* Zn2Ge2P3Sb (#5), [010] axis strained uniaxially by -3.6%: r²SCAN strain energy Es 7.523 meV/atom, uniaxial tensile stress (negative in compression) -2.969 GPa
* rock-salt SrO (Fm-3m), +0.8% biaxial strain in the (001) plane: LDA strain energy Es 1.295 meV/atom, avg. in-plane stress (+ = tension) 1.794 GPa
* Ga3P2Sb (#119), under biaxial strain of +1.6% in the (001) plane: PET-OMat-S (machine-learned potential) strain energy Es 3.592 meV/atom, avg. in-plane stress (+ = tension) 1.477 GPa
* ordered Mg0.5Zn0.5O (#160), under biaxial strain of +1.2% in the (10-10) plane: rigid-ion Morse (force field) strain energy Es 1.708 meV/atom, avg. in-plane stress (+ = tension) 1.922 GPa
* 3R-molybdenum(IV) selenide (#160), [11-20] axis strained uniaxially by -3%: LDA strain energy Es 11.04 meV/atom, uniaxial tensile stress (negative in compression) -6.151 GPa
* Ga3Al2N4P (#8), under biaxial strain of -2% in the (010) plane: r²SCAN strain energy Es 11.71 meV/atom, avg. in-plane stress (+ = tension) -7.702 GPa
* TaAs (I41md), +4.5% shear strain between [001] and [110]: r²SCAN strain energy Es 9.873 meV/atom, shear stress component 4.196 GPa
* chalcopyrite CuBSe2, under biaxial strain of +0.5% in the (001) plane: r²SCAN strain energy Es 0.358 meV/atom, avg. in-plane stress (+ = tension) 0.678 GPa
* LuTaS4 (#15), [001] axis strained uniaxially by +1.5%: optB88-vdW strain energy Es 0.743 meV/atom, uniaxial tensile stress (negative in compression) 1.837 GPa
* double perovskite tricalcium tungstate, +2.25% [100]/[010] shear strain: r²SCAN strain energy Es 1.477 meV/atom, shear stress component 1.637 GPa
* Ga2Al2PAs3 (Fmm2), +1.5% biaxial strain in the (001) plane: GFN1-xTB (tight binding) strain energy Es 2.702 meV/atom, avg. in-plane stress (+ = tension) 1.245 GPa
* HfZr2S2Se4 (#156), under biaxial strain of -0.75% in the (0001) plane: PET-OMAD-S+D3(BJ) (machine-learned potential) strain energy Es 1.022 meV/atom, avg. in-plane stress (+ = tension) -1.018 GPa
* SrZnC2O6 (#148), under biaxial strain of -0.75% in the (10-10) plane: BEEF-vdW strain energy Es 0.621 meV/atom, avg. in-plane stress (+ = tension) -0.856 GPa
* Pt2Cu5Ni (#139), under biaxial strain of -2% in the (100) plane: r²SCAN strain energy Es 9.653 meV/atom, avg. in-plane stress (+ = tension) -6.298 GPa
* zirconium disulphide (ZrS2) (#166), under biaxial strain of +0.5% in the (0001) plane: rVV10 strain energy Es 0.544 meV/atom, avg. in-plane stress (+ = tension) 0.747 GPa
* In2Si2O7 (C2/m), -1% uniaxial strain along [001]: r²SCAN strain energy Es 0.574 meV/atom, uniaxial tensile stress (negative in compression) -1.524 GPa